Calculated properties

DFT-LDA predicts that KHBr2 [I4/mcm, tetragonal] (remark: doubtful) has a directional harmonic mean hole mass ⟨1/mh*⟩⁻¹ of 1.040 mₑ. revTPSS gives Pb6Se5Te [C2/m] (remark: doubtful) a directional harmonic mean hole mass ⟨1/mh*⟩⁻¹ of 0.134 mₑ. rev-vdW-DF2 predicts that a sheet of Re2S3Se [P-1] (2 layers) has a directional harmonic mean hole mass ⟨1/mh*⟩⁻¹ of 1.809 mₑ. GGA-PBEsol predicts that Al5P2As2Sb [Cm] has a directional harmonic mean hole mass ⟨1/mh*⟩⁻¹ of 0.350 mₑ, a Hill shear modulus of 39.05 GPa, a VRH Young's modulus of 99.38 GPa, a Poisson's ratio νH in the Hill approximation of 0.272 and an empirical-model Hv of 5.897 GPa. GGA-PBEsol predicts that PtNa2S2 [Immm, orthorhombic] has a directional harmonic mean hole mass ⟨1/mh*⟩⁻¹ of 1.087 mₑ. GGA-PBEsol gives BiCdCsBr6 [P312, trigonal] (remark: doubtful) a directional harmonic mean hole mass ⟨1/mh*⟩⁻¹ of 6.326 mₑ. r²SCAN predicts that Zn3TeSe2 [I212121] (remark: doubtful) has a directional harmonic mean hole mass ⟨1/mh*⟩⁻¹ of 0.404 mₑ. GAM gives ordered HgAl1.5Ga0.5Se2Te2 [C2, monoclinic] a directional harmonic mean hole mass ⟨1/mh*⟩⁻¹ of 0.304 mₑ.